First-principles data

compound; symmetry; case; method; remark; result
NdRuSi2 (111) surface; No. 11; -; r2SCAN; -; surface energy 1.5 J m-2
LaZnSnO; P4/nmm; -; PBEsol; -; "modulus of rigidity (G) 31 GPa; Young's modulus (Y) 81 GPa"
B13C3N12; No. 164; -; r2SCAN; -; mean atomic volume 9 Å³/atom
TiCoGe (111) surface; No. 216; -; r2SCAN; -; surface energy 1.7 J m-2
Cu2ScGaO4; No. 10; -; HSE06; -; total magnetic moment per atom 0.0 μ_B/atom
Mg10Hg2B18O39; No. 156; -; r2SCAN; -; ΔE_f -2.6 eV atom⁻¹
Rb2ZnZrSeS3; No. 8; -; r2SCAN; -; ΔE_f -1.5 eV atom⁻¹
CsLiHfSe3; No. 63; -; HSE06; -; calculated electronic band gap 1.9 eV
Tm2V2O7 pyrochlore; -; bands: r2scan, kelvin: 600; r²SCAN+DMFT on the frontier bands at 600 K, paramagnetic; "4f levels left out; 4f moments left out"; "paramagnetic gap from DMFT on the frontier bands 2.0 eV; screened local moment along a single axis in paramagnetic frontier-band DMFT 1 μB"
Ag2CdSiS4; No. 7; -; r2SCAN; -; mean atomic volume 22 Å³/atom
Hf2V3Si; No. 194; -; r2SCAN; -; "modulus of rigidity (G) 72 GPa; Young's modulus (Y) 182 GPa"
Al5Si18C20PN4; Pm; -; r2SCAN; -; "modulus of rigidity (G) 183 GPa; Young's modulus (Y) 430 GPa"
VGa3; I4/mmm; (101) surface; r²SCAN+rVV10; -; vacuum work function 4.5 eV
Cr22VReO72; Pm; -; r²SCAN+rVV10; -; ΔE_f -1.7 eV atom⁻¹
FeCuAl2 (110) surface; No. 225; -; r2SCAN; -; surface energy 1.5 J m-2
Ba8IrV15O40(SeO3)8; No. 6; -; r2SCAN; the magnetic order is undecided; total magnetic moment per atom 0.0 μ_B/atom
Ca8PtGe15O40; No. 8; gap: own, wavelength: 589, thickness: 500; r²SCAN with independent particles and r²SCANh's gap, at long wavelengths; -; "index of refraction n(λ → ∞) at the independent-particle level 1.92; static birefringence Δn (IPA) 0.095"
LuBiO4; P2/c; (110) surface; r2SCAN; -; surface energy 1.1 J m-2
Cs2AgVTe4; No. 70; -; r²SCAN+rVV10; -; bulk elastic modulus 16 GPa
Ba2EuZn2; No. 139; -; r2SCAN; -; bulk elastic modulus 19 GPa
LuTiO3 perovskite; -; -; r²SCAN+U; -; "maximum local magnetic moment 0.68 μB; magnetization 0.21 T; energy of the lowest non-ferromagnetic order relative to the ferromagnetic state 4 meV per magnetic atom"
Ni16Ag3Cd3As7; R3m; -; r2SCAN; -; total magnetic moment per atom 0.0 μ_B/atom
Sc2ZrN3; No. 139; -; r2SCAN; -; "modulus of rigidity (G) 176 GPa; Young's modulus (Y) 422 GPa"
Hg5Cd12SnSe6S12; No. 8; -; DD-r²SCANH with spin-orbit coupling; -; calculated electronic band gap 1.2 eV
Au2TeO6; No. 14; -; HSE06; -; calculated electronic band gap 1.5 eV
Sc4Hf3Zr2C6N2HF; No. 160; -; r2SCAN; -; "calculated density 7.33 g/cm³; energy above the lowest-energy combination of other phases 28 meV/atom; cohesive energy per atom 6.97 eV atom⁻¹; electronic density of states at the Fermi level N(E_F) 0.09 per eV per atom"
Mg2Ni3Pt; No. 63; -; r2SCAN; -; bulk elastic modulus 138 GPa
Zn3WN4; Pnma; -; HSE06; -; ΔE_f -0.3 eV atom⁻¹
Y3Ni2RhSb3 (110) surface; No. 119; without spin polarization; r2SCAN; -; vacuum work function 3.8 eV
Be2InAsTe2; No. 36; hafnium incorporated on the indium sublattice (Hf_In); the study of a defect in HSE06 (with r²SCAN+rVV10's lattice and size correction); -; "hafnium donor binding energy below the conduction band edge with the HSE06 hybrid functional 0.80 eV; deepest defect energy level above the VBM or below the CBM, whichever is closer (DFT-HSE06) 0.80 eV"
Pb2La2O7; Fd-3m; -; r2SCAN; -; "calculated density 7.99 g/cm³; energy above the lowest-energy combination of other phases -109 meV/atom; cohesive energy per atom 5.34 eV atom⁻¹"
Na2MgO2; No. 71; -; r2SCAN; -; "modulus of rigidity (G) 32 GPa; Young's modulus (Y) 81 GPa"